Calculated properties

With r²SCAN+rVV10 shifted to the HSE06 gap, we obtain for CsGeP [P63mc] a refractive index at long wavelengths of 3.01, an electronic permittivity of 9.09, a refractive index at 589 nm of 3.53, a birefringence at long wavelengths of 0.209, a birefringence at 589 nm of 0.533 and an onset of direct absorption at 1 per μm of 1.16 eV. With r²SCAN+rVV10, we obtain for CuCs3Br5 [Ibam] a magnetisation of 0.034 T. With r²SCAN, we obtain for IrRhTiSc [F-43m] a wavelength (dip in reflectance) of 490 nm and a reflectance (dip in reflectance) of 39 %. With HSE, we obtain for Ga4InTe7 [Pmn21] a theoretical band gap of 0.45 eV. Calculations on La5Au2Si2 [Cmce] with r²SCAN yield a width of hyperbolic range of 0.00 eV and a mean interband ε2 from 800 to 2500 nm of 38. Calculations on Mo3NbTi2 [Imma] with r²SCAN yield a states at the Fermi level per eV per atom of its element (Ti 3d) of 1.37, a states at the Fermi level per eV per atom of its element (Nb 4d) of 0.67 and a states at the Fermi level per eV per atom of its element (Mo 4d) of 1.40. Calculations on Ta3InO9 [P21/m] with GW (G0W0 from r²SCAN) yield a theoretical band gap of 4.69 eV. With r²SCAN, we obtain for Sc3TiIr4 [P4/mmm] an elastic constant (C11) of 322 GPa, an elastic constant (C12) of 92.1 GPa, an elastic constant (C13) of 145 GPa, an elastic constant (C33) of 269 GPa, an elastic constant (C44) of 83.5 GPa and an elastic constant (C66) of 75.0 GPa. With r²SCAN, we obtain for RuFeVGe [F-43m] a plasma frequency of 2.45 eV, a rms Fermi velocity of 2.85 ×10⁵ m/s and a resistivity times mean free path of 25.4 ×10⁻¹⁶ Ω m². With r²SCAN + SOC, we obtain for ZrCu2SeS2 [C2/m] a valence spin splitting of 0.00 meV, a valence spin splitting coefficient α of 0.00 eV Å, a conduction spin splitting of 0.00 meV and a conduction spin splitting coefficient α of 0.00 eV Å. With r²SCAN+U, we obtain for Zn3Mn2Ta4O16 [P1] a shear modulus of 44.4 GPa, a Young's modulus of 119 GPa, a Poisson ratio of 0.34, a density of 7.41 g/cm³, a hydrostatic bulk modulus of 118 GPa and a universal anisotropy index of 2.2. With r²SCAN, we obtain for Ti3Fe5As4 [Pm] a volume of 14.1 Å³/atom. With r²SCAN+rVV10, we obtain for HgBiSbS4 [C2/m] a band centre from the valence band top (filled shells, Sb 5s) of -7.96 eV, an electrons per atom (filled shells, Sb 5p) of 2.3, an electrons per atom (filled shells, S 3p) of 4.7 and a band centre from the valence band top (filled shells, S 3p) of -2.45 eV. With r²SCAN, we obtain for PdRhNb6 [I4/mmm] an interband ε2 (0.5 eV) of 98, an interband ε2 (0.75 eV) of 68, an interband ε2 (1 eV) of 64, an interband ε2 (1.25 eV) of 53, an interband ε2 (1.5 eV) of 51 and an interband ε2 (2 eV) of 36. Calculations on Ag3La7 [P63mc] with r²SCAN yield a volume of 32.9 Å³/atom. With HSE, we obtain for RhNi2I6 [C2/m] a theoretical band gap of 0.81 eV. Calculations on Fe3Ba3O8 [Amm2] with r²SCAN+U yield an electrons per atom (filled shells, Ba 5p) of 5.9, a band centre from the Fermi level (filled shells, Ba 5p) of -11.65 eV, an electrons per atom (filled shells, Fe 3d) of 5.7, a band centre from the Fermi level (filled shells, Fe 3d) of -6.16 eV, an electrons per atom (filled shells, O 2p) of 5.2 and a band centre from the Fermi level (filled shells, O 2p) of -2.99 eV. With r²SCAN+rVV10, we obtain for CsSn2Cl5 [I4/mcm] a field gradient Vzz (Cs) of 0.37 ×10²¹ V/m², a field gradient's asymmetry (Cs) of 0.00, a quadrupole coupling size (Cs) of 0.030 MHz, a highest NQR line (Cs) of 0.007 MHz, a field gradient Vzz (Sn) of 14.6 ×10²¹ V/m² and a field gradient's asymmetry (Sn) of 0.77. Calculations on MnSAt [Pmmn] with r²SCAN+rVV10 yield a sizes of spin moments (with spin-orbit coupling, Mn) of 3.83 μB. Calculations on Ag2Mg4Ba [R-3m] with r²SCAN yield a mean Bader charge (Ba) of 1.21 e, a mean Bader charge (Mg) of 1.19 e and a mean Bader charge (Ag) of -2.99 e. With r²SCAN+rVV10, we obtain for RbPSe3 [P3121] an energy above hull of 0.0 meV/atom, a cohesive energy of 3.14 eV/atom and a density of 3.95 g/cm³. Calculations on Y4Ta2Ga3C3 [C2/c] with r²SCAN yield a mean Bader charge (Y) of 1.69 e, a mean Bader charge (Ta) of 1.45 e, a mean Bader charge (Ga) of -1.14 e and a mean Bader charge (C) of -2.08 e. Calculations on VTaMg2O6 [P21/m] with r²SCAN+U shifted to the HSE06 gap yield an onset of direct absorption at 1 per μm of 3.06 eV, a theoretical onset above band gap of 0.18 eV, an onset of direct absorption at 10 per μm of 4.14 eV, a direct absorption at 589 nm of 0.00 per μm and an efficiency of an ideal solar cell 0.5 μm thick by direct absorption of 2.5 %. Calculations on PuS2O9 [P-1] with r²SCAN yield an energy above hull of 0.0 meV/atom, a cohesive energy of 4.71 eV/atom, a density of 4.44 g/cm³ and a formation energy with spin-orbit coupling of -1.831 eV/atom.